Simulation summary

PtTe2/ZnPS3 heterobilayer | r2SCAN+rVV10 with HSE06 band edges (remark: this method failed a lab check: barrier for holes) | hole barrier from the lower sheet into the upper -2.252 eV
a-Al2O3–Au3Ba interface | r2SCAN meta-GGA (remark: a learned potential made the glass) | work function of the parted electrode 2.162 eV | unrelaxed work of separation 1.179 J/m²
InGaAs2(001)–Au3In interface | r2SCAN with HSE06 band edges (remark: this method failed its lab check) | electron barrier 0.00 eV | hole barrier 0.52 eV
cubic CeO2(111)/tetragonal CsN3(100) | r2SCAN+rVV10 with HSE06 band edges | valence offset (film less substrate) -0.42 eV | conduction offset (film less substrate) -2.34 eV
marcasite-type NiSb2(101)/monoclinic Ni5Ge3(100) | r2SCAN+rVV10 | work of separation 2.29 J/m² | shortest distance across 2.42 Å | contact potential -0.17 eV
WC-type MoP(0001)/cubic CoSi2(111) | r2SCAN+rVV10 | work of separation 4.61 J/m² | shortest distance across 2.37 Å | contact potential -1.01 eV
fcc Au(111)/ferroelectric orthorhombic ZrO2(210) | r2SCAN+rVV10 (remark: this method failed a lab check: work of separation) | work of separation 0.89 J/m²
a-HfO2–crystalline Sc interface, interfacial oxygen 2 nm⁻² | r2SCAN with HSE06 band edges (remark: a learned potential made the glass; doubtful) | hole barrier 4.538 eV
orthorhombic PtGe2(010)/fcc Au(100) | r2SCAN+rVV10 | work of separation 2.27 J/m² | shortest distance across 2.59 Å | contact potential -0.42 eV
InGaP2(110)–NbSn2 interface | r2SCAN with HSE06 band edges (remark: this method failed its lab check) | electron barrier 0.90 eV | hole barrier 0.83 eV
NaNbO3/AgTaO3 heterostructure, pseudomorphic on SrTiO3(001) | a dielectric-dependent hybrid with spin–orbit coupling | hole barrier from the first layer into the second -0.717 eV | theoretical first layer's gap 3.481 eV | theoretical second layer's gap 3.285 eV
Pmn21 Te2SO7(110) on Pnma Sn2S3(001) | r2SCAN+rVV10 with HSE06 band edges | valence offset (film less substrate) -2.58 eV | conduction offset (film less substrate) 1.02 eV
bilayer TaMnTe3 | r2SCAN+rVV10 | normal stiffness 50.1 GPa/nm | shear stiffness 18.2 GPa/nm | gap between the layers' outermost nuclei 2.317 Å
6H-SiC(000-1)–VPd2 interface | r2SCAN with HSE06 band edges (remark: this method failed its lab check) | electron barrier 1.05 eV | hole barrier 1.85 eV
AlGaAs2(001)–Ho interface | r2SCAN with HSE06 band edges (remark: this method failed a lab check: a barrier's change between two contacts on one III–V crystal; this method failed a lab check: a barrier's change between two nitrides or other such compounds on Si or Ge; 4f levels left out) | electron barrier 0.32 eV | hole barrier 1.42 eV
Se-for-Si substitution at the Al/Si interface, Al(001) on Si(001), 0.42×10¹⁴ cm⁻² | r2SCAN meta-GGA (remark: the contact is strongly strained; the reference site may not be converged; an idealized interface; this method failed its lab check) | segregation energy (from the interior of Si) -2.47 eV
ZrSeS/MoS2 heterobilayer | r2SCAN+rVV10 | binding energy 15.55 meV/Å² | spacing 3.369 Å | interface dipole 0.013 eV
fcc Th(100)/cubic C(100) | r2SCAN+rVV10 | shortest distance across 2.50 Å | interface dipole -1.63 eV
SiGe(001)–Hf4CuSi4 interface | r2SCAN with HSE06 band edges (remark: this method failed its lab check) | electron barrier 0.47 eV | hole barrier 0.57 eV
WSi2 on β-Ga2O3(001) | r2SCAN meta-GGA | interface energy 1.89 J/m²
hexagonal Cd(10-11)/kesterite Cu2ZnGeTe4(100) | r2SCAN+rVV10 (remark: this method failed a lab check: work of separation) | work of separation 0.93 J/m²
InGaAs2(001)–WGe2 interface | r2SCAN meta-GGA | interface energy 1.38 J/m²
GaN/a-P0.7Y0.3O1.6N0.4 interface | r2SCAN with hybrid band edges (remark: a learned potential made the glass; this method failed a lab check: barrier for electrons) | electron barrier 3.534 eV
P-6m2 TaN(10-10) on Ia-3 Lu2O3(110) | r2SCAN+rVV10 with HSE06 band edges (remark: this method failed a lab check: a barrier's change between two metals on one substrate) | electron barrier 2.02 eV | hole barrier 3.70 eV
ZnO(0001)–CrSi interface | r2SCAN meta-GGA | interface energy 0.87 J/m²
cubic Nb3Ge(100) deposited on tetragonal ZnP2(001) | r2SCAN+rVV10 with HSE06 band edges (remark: this method failed a lab check: a barrier's change between two metals on one substrate) | electron barrier 0.51 eV | hole barrier 1.62 eV
W2B on AlGaN2(0001) | r2SCAN with HSE06 band edges (remark: this method failed its lab check) | electron barrier 1.28 eV | hole barrier 2.90 eV
amorphous Sc0.6Tb0.4O1.5 on Si | r2SCAN with hybrid band edges (remark: a learned potential made the glass; this method failed its lab check; 4f levels left out) | electron barrier 1.682 eV | hole barrier 2.811 eV
hexagonal BaNiO3(10-10)/rhombohedral Fe2O3(01-12) | r2SCAN+rVV10 with HSE06 band edges | valence offset (film less substrate) -0.57 eV | conduction offset (film less substrate) -0.82 eV
tetragonal Fe2B(211)/cubic La(100) | r2SCAN+rVV10 | work of separation 3.18 J/m² | shortest distance across 2.75 Å | contact potential 1.95 eV
CdS(0001)–In interface | r2SCAN meta-GGA | interface energy -0.13 J/m²
Ir(111)/LaScO3(001) interface | r2SCAN+rVV10 | spacing 2.03 Å